HSEsol predicts that ordered Cs0.5Rb1.5Se (#115) has a volume of 43.4 Å³/atom.
r²SCAN+D4 predicts that MgZn2F6 (P-31m) has a hole mass (harmonic mean over directions) of 2.224 m_e.
r2SCAN predicts that Hg2SiTe4 (I-42m) has a volume of 34.7 Å³/atom.
HSE06 predicts that HgCu4 (#87) (uniaxial strain ε = +2% along [110]) has a volume of 13.8 Å³/atom.
MACE-MPA-0 (machine-learned potential) gives Zr2CoNi (#11) (biaxial ε_∥ = +1%, (001) plane) a volume of 16.7 Å³/atom.
r2SCAN gives ZnAl2SnN4 (#82) an energy of formation of -0.85 eV/atom.
r²SCAN+SOC gives Nb3Ru (#71) a volume of 16.8 Å³/atom.
r2SCAN gives Hf2CrN (#166) a volume of 16.1 Å³/atom.
HSE06 gives SrYAl2 (#38) (remark: doubtful: it relaxed to a cell whose proportions differ from the given one's by over 8%) a volume of 29.3 Å³/atom.
r2SCAN predicts that ordered Mg0.5Cd0.25Zn0.25S (#111) has a volume of 22.5 Å³/atom.
r²SCAN+SOC gives Pb3ZnSe4 (#123) a volume of 27.3 Å³/atom.
r2SCAN predicts that V4S3O3 (#5) has a net moment of 0.80 μB/atom.
PBEsol predicts that Ba2ZnO2Br2 (#12) has a bulk modulus of 38 GPa.
PBEsol gives Gd3RbNa2S6 (#12) a bulk modulus of 45 GPa.
r2SCAN gives ScZrPSe (R3m) an energy of formation of -1.66 eV/atom.
PBEsol predicts that MgHfAg4 (#65) (at 1.5 GPa) has a computed band gap of 0.00 eV.